Calculated properties

## orthorhombic MoNbSe₄ in Pmma, #51
HSE06+D3(BJ) results
formation enthalpy: -0.85 eV/atom

## monoclinic Sn₃Ge₈C₃ in Cm, #8, neutral Sn vacancy (V_Sn) (site 2 of 3), 42-atom cell, chemical potentials of the pure elements
LDA results
remark: doubtful: it includes the strain energy of another functional's geometry
E_form: 1.91 eV

## monoclinic ZnCd₄Se₄Te in Cm, #8, neutral Se vacancy (V_Se) (site 2 of 4), 30-site supercell
r2SCAN results
average outward displacement of the defect's nearest neighbors: -0.313 Å
maximum host-atom displacement: 0.684 Å

## monoclinic InZnAl₄Ga₂Co₆ in C2/m, #12
PET-OMat-S (machine-learned potential) results
B0: 141 GPa

## monoclinic TiHf₃Pb₄O₁₂ in Pm, #6, substitutional Sn on the Pb site (Sn_Pb) (site 3 of 3), sublattice concentration 1/8
BEEF-vdW results
remark: doubtful: it includes the strain energy of another functional's geometry
substitution energy E_sub: 0.19 eV

## tetragonal ordered Ta₀.₂Nb₀.₈Mn in P4/mmm, #123, (101)-oriented surface, t_film = 8.9 Å
r2SCAN results
DOS near EF (about ±0.2 eV): 0.650 states/eV per atom

## monoclinic AuPd₃Fe in C2/c, #15, (001)-oriented surface, t_film = 9.0 Å
PBEsol results
magnetic moment: 0.82 μ_B/atom

## trigonal MnTiBa₂Se₆ in P3̄m1, #164
LAK results
DOS near EF (about ±0.4 eV): 0.273 states/eV per atom
spin polarization near EF: 47.22 %
highest spin moment of any atom: 3.441 μB

## rhombohedral Al₂Nb₂Ti₃C₃ in R3̄m, #166, neutral antisite Ti on the Nb sublattice (Ti_Nb), 40-atom cell, chemical potentials of the pure elements
r²SCAN-L results
remark: doubtful: it includes the strain energy of another functional's geometry
E_form: -0.34 eV

## cubic K₂SBr₆ in Fm3̄m, #225
r2SCAN results
remark: doubtful
harmonic average of the effective mass of holes over crystal directions: 1.043 mₑ

## ScTa3Nb5 in Imm2
r²SCAN-L results
DOS near EF (about ±0.4 eV): 1.384 states/eV per atom

## Ca4La in R-3m, (11-20) surface, 3.8 Å film
vdW-DF-C09 results
remark: doubtful: it includes the strain energy of another functional's geometry
surface formation energy: 0.93 J/m2

## Ni5Sn3 in Cmmm
r2SCAN results
theoretical band-gap energy: 0.00 eV

## triclinic AuPtNb₁₀ in P1̄, #2
HSE06 results
formation enthalpy: -0.18 eV/atom

## Zr₃O, slab model of the (101̄0) surface, ca. 8 Å thick, outermost oxygen exchanged for nitrogen
PBEsol results
work function: 3.13 eV

## orthorhombic ordered PbSe₀.₃₇₅Te₀.₆₂₅ in Pmm2, #25, neutral Pb vacancy (V_Pb) (site 1 of 6), 32-site supercell
HSE06 results
theoretical largest Eg near the Fermi energy: 1.131 eV
theoretical HOMO-LUMO gap: 0.000 eV